crystal & symmetry & case & functional & atomic volume [Å^3/atom] \\
\hline
TiTaN3 & Pcca & - & r2SCAN meta-GGA & 11.1 \\
WCoN$_2$ & Cmcm & - & r2SCAN meta-GGA & 9.8 \\
ZrGaO$_3$ & P2$_1$/c & spin polarization neglected & r2SCAN meta-GGA & 12.5 \\
WCo$_3$N$_5$ & Cm & - & r2SCAN meta-GGA & 10.6 \\